DFT results

Crystal, Symmetry, Theory, Result
CdSSeTe2Zn3, #8, DFT-PBE, ρ_calc 5.185 g/cm3; avg. NN distance rNN 2.513 Å; a-axis length 8.529 Å; unit-cell edge length b 8.470 Å; unit-cell parameter c 5.983 Å; lattice angle β of the conventional cell 90.18 °
CsMgBr3 (cesium magnesium bromide), #194, DFT-PBEsol, ρ_calc 4.128 g/cm3; avg. NN distance rNN 2.884 Å; a-axis length 7.551 Å; unit-cell parameter c 6.466 Å; avg. distance from Mg to its 6 NNs 2.660 Å
As3Ga2In4P3, #1, DFT-r2SCAN, ρ_calc 5.059 g/cm3; avg. NN distance rNN 2.464 Å; a-axis length 7.172 Å; unit-cell edge length b 7.172 Å; unit-cell parameter c 7.173 Å; avg. distance from P to its 4 NNs 2.499 Å
Al2As2B3P3, #8, DFT-PBEsol, ρ_calc 3.515 g/cm3; avg. NN distance rNN 2.083 Å; a-axis length 11.84 Å; unit-cell edge length b 3.480 Å; unit-cell parameter c 8.608 Å; lattice angle β of the conventional cell 118.7 °
B3N2P, #36, DFT-PBE, ρ_calc 3.266 g/cm3; avg. NN distance rNN 1.661 Å; a-axis length 8.408 Å; unit-cell edge length b 4.812 Å; unit-cell parameter c 4.596 Å; avg. distance from N to its 4 NNs 1.631 Å
TiSnGe4Si2O16, Pmm2, DFT-r2SCAN, ρ_calc 5.642 g/cm3; avg. NN distance rNN 1.840 Å; a-axis length 6.218 Å; unit-cell edge length b 6.302 Å; unit-cell parameter c 5.778 Å; avg. distance from Sn to its 6 NNs 2.005 Å
Al3Ga4InP8, #6, DFT-PBEsol, ρ_calc 3.597 g/cm3; avg. NN distance rNN 2.367 Å; a-axis length 7.796 Å; unit-cell edge length b 3.892 Å; unit-cell parameter c 10.99 Å; lattice angle β of the conventional cell 90.06 °
Mg3PSb, Cmme, DFT-PBEsol, ρ_calc 3.084 g/cm3; avg. NN distance rNN 2.623 Å; a-axis length 8.142 Å; unit-cell edge length b 9.533 Å; unit-cell parameter c 6.261 Å; avg. distance from Sb to its 6 NNs 2.895 Å